Calculated properties

an O-vacancy center plus extra F in the near-interface region of the HfO2/Si(001) structure (in amorphous HfO2, 1.1 Å from interface 1, where the upper (001) face of Si meets HfO2) was studied in DFT-HSE06 (remark: one site in one model; includes a wider rearrangement of the stack; not checked against measurements), where its F binding energy, E_F at the bottom of the Si conduction band, reference interstitial F 6.0 Å into amorphous HfO2, positive when bound equals 0.45 eV.